{"formula": "RuAl (ruthenium aluminide)", "sg": "Pm-3m, cubic", "case": "dissolved W, rich limits set by the pure elements or spontaneous vacancies, ignoring other compounds", "xc": "PBEsol on r2SCAN geometries", "remark": "the same calculation in r2SCAN missed its lab check; this route is in doubt", "equilibrium activation energy for diffusion by the Ru vacancy mechanism, relative to its most stable site (Ru-rich limit) [eV]": 6.16, "equilibrium activation energy for diffusion by the Al vacancy mechanism, relative to its most stable site (Ru-rich limit) [eV]": 7.11, "equilibrium activation energy for diffusion by the Ru vacancy mechanism, relative to its most stable site (Al-rich limit) [eV]": 2.54, "equilibrium activation energy for diffusion by the Al vacancy mechanism, relative to its most stable site (Al-rich limit) [eV]": 8.49}